First-principles data

Task: estimate the r²SCAN (free layers: 2, k points: 12, layers: 4) result for oxygen adsorbed on Sc(0001) strained by +2.2%.
Answer: adsorption energy of atomic oxygen at 1/4 monolayer coverage -6.92 eV and work-function change Δφ at 1/4 monolayer -0.02 eV

Q: What does HSE06 give for oxygen chemisorbed on a one-atom-thick platinum overlayer on the (111) face of iridium?
A: The adsorption energy of atomic oxygen at 1/4 monolayer coverage is -0.638 eV, the differential O chemisorption energy (1/4 → 1/2 ML) is -0.0615 eV, the differential Ead of O (θ from 1/2 to 1 ML) is 1.28 eV and the work-function change Δφ at 1/4 monolayer is 0.57 eV.

Task: estimate the the mean of r²SCAN and BEEF-vdW result for oxygen adsorbed on Pd(111) strained by +1%.
Answer: adsorption energy of atomic oxygen at 1/4 monolayer coverage -1.45 eV, differential O chemisorption energy (1/4 → 1/2 ML) -0.715 eV, differential Ead of O (θ from 1/2 to 1 ML) 0.508 eV, work-function change Δφ at 1/4 monolayer 0.55 eV, perpendicular O vibrational frequency at 1/4 ML 432 cm^-1 and energy of interchanging the first and second layers of the O-covered surface 0.00 eV per atom

Task: estimate the r²SCAN (four layers) result for oxygen on Pt(111).
Answer: adsorption energy of atomic oxygen at 1/4 monolayer coverage -1.22 eV, differential O chemisorption energy (1/4 → 1/2 ML) -0.682 eV, differential Ead of O (θ from 1/2 to 1 ML) 0.524 eV and perpendicular O vibrational frequency at 1/4 ML 471 cm^-1

Q: What does PET-MAD (a learned potential) give for oxygen adsorbed on Ir(111) strained by +2%?
A: The adsorption energy of atomic oxygen at 1/4 monolayer coverage is -2.89 eV, the differential O chemisorption energy (1/4 → 1/2 ML) is -2.26 eV, the differential Ead of O (θ from 1/2 to 1 ML) is -0.982 eV and the perpendicular O vibrational frequency at 1/4 ML is 449 cm^-1.

Task: estimate the PET-MAD (a learned potential) result for oxygen on Cu(111) at +2% strain.
Answer: adsorption energy of atomic oxygen at 1/4 monolayer coverage -2.80 eV, differential O chemisorption energy (1/4 → 1/2 ML) -1.52 eV, differential Ead of O (θ from 1/2 to 1 ML) 0.212 eV and perpendicular O vibrational frequency at 1/4 ML 452 cm^-1

Q: What does PET-MAD (a learned potential) give for oxygen adsorbed on Re(0001) strained by +5%?
A: The adsorption energy of atomic oxygen at 1/4 monolayer coverage is -5.24 eV, the differential O chemisorption energy (1/4 → 1/2 ML) is -4.97 eV, the differential Ead of O (θ from 1/2 to 1 ML) is -4.07 eV and the perpendicular O vibrational frequency at 1/4 ML is 514 cm^-1.